According to r2SCAN+rVV10, rhombohedral Na$_{2}$PbGeBr$_{6}$ (R3, no. 146) has an average QTAIM charge of Na of 0.87 e, an average QTAIM charge of Pb of 1.20 e, an average QTAIM charge of Ge of 1.03 e and an average QTAIM charge of Br of -0.66 e.
At the DFT-r2SCAN level, tetragonal SrCu$_{2}$F$_{8}$ (I422, no. 97) shows an average QTAIM charge of Sr of 1.77 e, an average QTAIM charge of Cu of 1.60 e and an average QTAIM charge of F of -0.62 e.